DFT results

Calculations on Nb4ErC5 (space group P-1, No. 2) with r²SCAN yield a ρ of 8.39 g cm⁻³, a signed distance to the hull of all other phases (positive above) of 12 meV per atom and a DOS at E_F of 0.29 per eV per atom.

With r²SCAN, we obtain for ScTeCl (space group Pmmn) a ρ of 3.84 g cm⁻³, a signed distance to the hull of all other phases (positive above) of 36 meV per atom and an E_coh of 4.38 eV per atom.

With GGA-PBE, we obtain for Zr2SiSb3 (space group P-4m2) a ρ of 7.13 g cm⁻³, a signed distance to the hull of all other phases (positive above) of 26 meV per atom, an E_coh of 4.74 eV per atom and a DOS at E_F of 0.31 per eV per atom.

Calculations on Cu8Sr3BaO16 (space group Cmmm, No. 65) with GGA-PBEsol yield a ρ of 4.87 g cm⁻³.

With r²SCAN+rVV10, we obtain for Ga3Zn2Ag7Ti4 (space group P4/mmm, No. 123) a ρ of 8.41 g cm⁻³, an E_coh of 3.63 eV per atom and a DOS at E_F of 0.492 per eV per atom.

Calculations on Bi3O2S2I (space group I4mm, No. 107) with r²SCAN+rVV10 yield a ρ of 7.72 g cm⁻³ and an E_coh of 3.52 eV per atom.

Calculations on cesium tantalate (space group R3m, No. 160) with r²SCAN+rVV10 yield a ρ of 8.32 g cm⁻³ and an E_coh of 6.26 eV per atom.

Calculations on TiLi5P3 (space group Imm2, No. 44) with r²SCAN+rVV10 yield a ρ of 1.95 g cm⁻³, a signed distance to the hull of all other phases (positive above) of 9 meV per atom and an E_coh of 3.51 eV per atom.

As measured, TaSe2 (R3m) has a density of 8.6 g/cm³ (3R). With r²SCAN+rVV10, we obtain for 3R-TaSe2 (space group R3m) a ρ of 8.39 g cm⁻³ and a DOS at E_F of 0.47 per eV per atom.

Calculations on copper ditelluride (space group C2/m, No. 12) with r²SCAN+rVV10 yield a ρ of 7.39 g cm⁻³, an E_coh of 3.06 eV per atom and a DOS at E_F of 0.445 per eV per atom.

With r²SCAN, we obtain for ScRhPd2H2 (space group I-4m2) a ρ of 9.03 g cm⁻³, an E_coh of 4.28 eV per atom and a DOS at E_F of 0.189 per eV per atom.

In experiments on NdCsO2 (β-RbScO2 type, P-6m2), the density is 6.28 g/cm³ (powder). Calculations on NdCsO2 (space group P63/mmc, No. 194) with r²SCAN yield a ρ of 6.34 g cm⁻³ and a signed distance to the hull of all other phases (positive above) of -66 meV per atom.

Calculations on Al16Co7Li6 (space group Fm-3m, No. 225) with GGA-PBEsol yield a ρ of 3.67 g cm⁻³ and a DOS at E_F of 0.49 per eV per atom.

Calculations on Na2ZrS3 (space group C2/m) with r²SCAN yield a ρ of 3.07 g cm⁻³, a signed distance to the hull of all other phases (positive above) of -65 meV per atom and an E_coh of 4.50 eV per atom.

With r²SCAN+rVV10, we obtain for AlBr2F (space group Immm, No. 71) a ρ of 4.10 g cm⁻³, a signed distance to the hull of all other phases (positive above) of 48 meV per atom and an E_coh of 3.97 eV per atom.

Calculations on TaCuCl6 (space group R-3, No. 148) with r²SCAN yield a ρ of 4.18 g cm⁻³, a signed distance to the hull of all other phases (positive above) of 37 meV per atom and an E_coh of 3.77 eV per atom.

Calculations on SrSiN2 (space group I-42d, No. 122) with r²SCAN+rVV10 yield a ρ of 4.58 g cm⁻³, a signed distance to the hull of all other phases (positive above) of 52 meV per atom and an E_coh of 5.49 eV per atom.

With r²SCAN, we obtain for half-Heusler FeTiSb a ρ of 6.94 g cm⁻³, a signed distance to the hull of all other phases (positive above) of 22 meV per atom, an E_coh of 4.32 eV per atom and a DOS at E_F of 0.40 per eV per atom.

Calculations on AgCsCl2 (space group R-3m, No. 166) with r²SCAN yield a ρ of 4.37 g cm⁻³, a signed distance to the hull of all other phases (positive above) of 97 meV per atom and an E_coh of 2.91 eV per atom.

Calculations on KYCO3F2 (space group R3m, No. 160) with r²SCAN yield a ρ of 3.11 g cm⁻³, a signed distance to the hull of all other phases (positive above) of 77 meV per atom and an E_coh of 5.74 eV per atom.

With r²SCAN, we obtain for Sc2B2O5F2 (space group Cmmm, No. 65) a ρ of 2.86 g cm⁻³ and an E_coh of 6.64 eV per atom.

Calculations on GaMgCaN (space group Pmmn, No. 59) with r²SCAN+rVV10 yield a ρ of 3.37 g cm⁻³, a signed distance to the hull of all other phases (positive above) of 166 meV per atom, an E_coh of 3.67 eV per atom and a DOS at E_F of 0.28 per eV per atom.

Calculations on Ga3Na4N3 (space group P3m1, No. 156) with r²SCAN yield a ρ of 3.09 g cm⁻³, an E_coh of 3.02 eV per atom and a DOS at E_F of 0.167 per eV per atom.

With r²SCAN+rVV10, we obtain for Hg5As2I4 (space group Cc, No. 9) a ρ of 7.23 g cm⁻³, a signed distance to the hull of all other phases (positive above) of 15 meV per atom and an E_coh of 1.64 eV per atom.

Calculations on RhMg2 (space group I4/mmm, No. 139) with r²SCAN yield a ρ of 4.95 g cm⁻³, a signed distance to the hull of all other phases (positive above) of -26 meV per atom and a DOS at E_F of 0.30 per eV per atom.

Calculations on V2Nb (space group Fd-3m, No. 227) with GGA-PBE yield a ρ of 7.07 g cm⁻³, a signed distance to the hull of all other phases (positive above) of 13 meV per atom, an E_coh of 5.96 eV per atom and a DOS at E_F of 1.91 per eV per atom.

Calculations on AlNi2Te2 (space group R-3m, No. 166) with r²SCAN+rVV10 yield a ρ of 6.82 g cm⁻³, an E_coh of 4.07 eV per atom and a DOS at E_F of 0.569 per eV per atom.

Experiment gives CuSe (P63/mmc) a cohesive energy of 603 kJ/mol (heats of formation). Experiment gives CuSe (klockmannite, P63/mmc) a density of 6.122 g/cm³ (298 K, X-ray density). Calculations on CuSe (space group P-6m2) with r²SCAN yield a ρ of 5.95 g cm⁻³, an E_coh of 3.39 eV per atom and a DOS at E_F of 0.29 per eV per atom.

With r²SCAN+rVV10, we obtain for Rb2SeI2Br4 (space group I4/m, No. 87) a ρ of 4.35 g cm⁻³, a signed distance to the hull of all other phases (positive above) of 21 meV per atom and an E_coh of 2.42 eV per atom.

Calculations on LuCsTe2 (space group R-3m, No. 166) with r²SCAN yield a ρ of 6.09 g cm⁻³ and an E_coh of 3.96 eV per atom.

Calculations on HgTlCs2Br4Cl2 (space group I4/mmm, No. 139) with r²SCAN+rVV10 yield a ρ of 5.18 g cm⁻³, a signed distance to the hull of all other phases (positive above) of 23 meV per atom, an E_coh of 2.66 eV per atom and a DOS at E_F of 0.12 per eV per atom.

Calculations on Hg3GeF6 (space group R-3, No. 148) with rev-vdW-DF2 yield a ρ of 7.56 g cm⁻³ and a signed distance to the hull of all other phases (positive above) of -93 meV per atom.